Calculated properties

scheelite-type LuVO4 in I41/a, Er substituting for V, 1 in 4 by PBEsol -> net spin moment of the cell 5 μB, largest spin moment on one atom 3.092 μB
HNiOCl in #8, Pd substituting for Ni, 1 in 9 by LDA+U -> net spin moment of the cell 14 μB, largest spin moment on one atom 1.676 μB
TaCrGaC in #187, neutral Ga on the Cr site, 32-atom cell by r²SCAN+rVV10 (remark: doubtful) -> net spin moment of the cell 13.67 μB
RbScF2Cl2 in #123, neutral Cl-site vacancy, 24-atom cell by LDA -> net spin moment of the cell 1.001 μB, largest spin moment on one atom 0.308 μB
Li3RuO4 in #13, neutral Li-site vacancy (site 1 of 3), 32-atom cell by PBEsol (remark: doubtful) -> net spin moment of the cell 0.367 μB, largest spin moment on one atom 1.354 μB
AgAlGeO4 in I-4, Zn substituting for Al, 1 in 5 by PBEsol -> net spin moment of the cell 1 μB, largest spin moment on one atom 0.109 μB
Ag2ZnSiTe4 in I-4, I substituting for Te, 1 in 20 by r²SCAN+D3(BJ)-ATM -> net spin moment of the cell 1 μB, largest spin moment on one atom 0.294 μB
KNa2VO4 in #121, Ba substituting for Na, 1 in 8 by r²SCAN+D3(BJ)-ATM -> net spin moment of the cell 1 μB, largest spin moment on one atom 0.202 μB
AlSeI in C2/m, Bi substituting for Se, 1 in 12 by rVV10 -> net spin moment of the cell 1 μB, largest spin moment on one atom 0.235 μB
Mg3CdZn4S8 in #8, Cu substituting for Mg (site 2 of 3), 1 in 6 by r²SCAN+D3(BJ) (remark: doubtful: the moment doesn't fit the electron count, so bands are partly filled on this k-mesh) -> net spin moment of the cell 0.894 μB, largest spin moment on one atom 0.385 μB
TaFe2Al in #123, Si substituting for Al, 1 in 8 by r2SCAN (remark: doubtful: the moment doesn't fit the electron count, so bands are partly filled on this k-mesh) -> net spin moment of the cell 0.762 μB, largest spin moment on one atom 0.107 μB
Mg2Zn3S4Se in #8, neutral Zn-site vacancy (next to 4 S), 30-atom cell by SCAN (remark: doubtful: the moment doesn't fit the electron count, so bands are partly filled on this k-mesh) -> net spin moment of the cell 1.696 μB, largest spin moment on one atom 0.295 μB
Sr2CrTaO6 in I4/m, In substituting for Sr, 1 in 8 by AK13 (remark: not the ground state) -> net spin moment of the cell 13 μB, largest spin moment on one atom 2.859 μB
SrNi2V2O8 in R-3, S substituting for O (4-fold site), 1 in 32 by r²SCAN+rVV10 -> net spin moment of the cell 0.000 μB, largest spin moment on one atom 1.625 μB
Al2PSb in #160, neutral Al on the Sb site (site 1 of 2), 72-atom cell by r²SCAN+D3(BJ) (remark: doubtful) -> net spin moment of the cell 0.500 μB, largest spin moment on one atom 0.078 μB
Cd5ZnS5Te in #156, neutral Cd-site vacancy (site 5 of 5), 36-atom cell by mBEEF (remark: doubtful) -> net spin moment of the cell 0.125 μB, largest spin moment on one atom 0.022 μB
Li2BaNb2O7 in I4/mmm, neutral Nb interstitial, 24-atom cell by r2SCAN (remark: doubtful) -> net spin moment of the cell 0.248 μB, largest spin moment on one atom 0.126 μB
PbFe2P4O14 in P-1, N substituting for O (site 1 of 7), 1 in 28 by r2SCAN (remark: not the ground state) -> net spin moment of the cell 19 μB, largest spin moment on one atom 4.123 μB
CaMnF5 in #15, Bi substituting for Ca, 1 in 4 by PBEsol+U (remark: not the ground state) -> net spin moment of the cell 17 μB, largest spin moment on one atom 4.144 μB
Cd2SeTe in #25, neutral Cd-site vacancy (site 5 of 6), 24-atom cell by r2SCAN (remark: doubtful) -> net spin moment of the cell 0.296 μB, largest spin moment on one atom 0.041 μB
Y2V2O7 in Fd-3m, Li substituting for V, 1 in 8 by HSE06 -> net spin moment of the cell 4 μB, largest spin moment on one atom 0.881 μB
YInSe3 in #161, neutral Y-site vacancy, 30-atom cell by MVS -> net spin moment of the cell 1 μB, largest spin moment on one atom 0.328 μB
NiC2N2S2 in #12, Pt substituting for Ni, 1 in 4 by LDA -> net spin moment of the cell 5.955 μB, largest spin moment on one atom 1.227 μB
Ba2Mg2Sb3 in #2, neutral H interstitial defect, 28-atom cell by r2SCAN -> net spin moment of the cell 1 μB, largest spin moment on one atom 0.181 μB